rev-vdW-DF2 gives SiH2Cl(ads) → SiH2(ads) + Cl(ads) on the Ru(0001) surface (remark: not checked against measurements) a ΔE of reaction with adsorbates at infinite separation of -0.56 eV. rev-vdW-DF2 predicts that CHC(C)O(ads) → CC(C)O(ads) + H(ads) on the Mo(111) surface (remark: not checked against measurements) has a ΔE of reaction with adsorbates at infinite separation of 0.38 eV.